Task: estimate the RPBE result for NaLiTi4O8 (No. 216) (remark: doubtful: it includes the strain energy of another functional's geometry).
Answer: formation energy per atom -2.73 eV/atom

Task: estimate the PBE result for HfZr3Se8 (P1) (remark: doubtful: it includes the strain energy of another functional's geometry).
Answer: formation energy per atom -1.23 eV/atom

Q: What does r2SCAN give for ScFeBC (No. 99) (remark: doubtful: it includes the strain energy of another functional's geometry)?
A: The formation energy per atom is -0.22 eV/atom.

Task: estimate the r2SCAN result for W3Si (No. 133).
Answer: formation energy per atom -0.05 eV/atom

Task: estimate the PBE result for LiBiSe2 (No. 160) (remark: doubtful: it includes the strain energy of another functional's geometry).
Answer: formation energy per atom -0.58 eV/atom

Task: estimate the r2SCAN result for GaAlAsSb (No. 156).
Answer: formation energy per atom -0.33 eV/atom

Task: estimate the PBE result for Si5GeN8 (No. 6) (remark: doubtful).
Answer: formation energy per atom -0.91 eV/atom

Task: estimate the PBE result for ZrTiO4 (Pnc2).
Answer: formation energy per atom -3.20 eV/atom
Experiment gives ZrTiO4 (Pbcn) a formation enthalpy of -2024.1 kJ/mol (298 K).

Task: estimate the PBE result for RbPb2AsBr2 (No. 187).
Answer: formation energy per atom -0.86 eV/atom

Task: estimate the MACE-MPA-0 (machine-learned potential) result for 4H-silicon carbide (No. 186) (initial symmetry P63mc, configuration 1).
Answer: formation energy per atom -0.28 eV/atom
When SiC (P63mc) is measured, the formation enthalpy is -66.6 kJ/mol (4H).

Task: estimate the SevenNet-l3i5 (machine-learned potential) result for CaAg2ZrTe4 (No. 35).
Answer: formation energy per atom -0.74 eV/atom

Q: What does PBEsol give for Y2ZnZrO6 (No. 14) (remark: doubtful: it includes the strain energy of another functional's geometry)?
A: The formation energy per atom is -3.17 eV/atom.

Q: What does optB88-vdW give for copper scandium oxide (No. 123) (remark: doubtful: it includes the strain energy of another functional's geometry)?
A: The formation energy per atom is -2.10 eV/atom.

Q: What does PBE give for TaW3Si8 (C2/m)?
A: The formation energy per atom is -0.35 eV/atom.

Q: What does PBEsol give for CdPbSeTe (No. 156)?
A: The formation energy per atom is -0.30 eV/atom.

Q: What does PBEsol give for PbGe (P-3m1)?
A: The formation energy per atom is 0.28 eV/atom.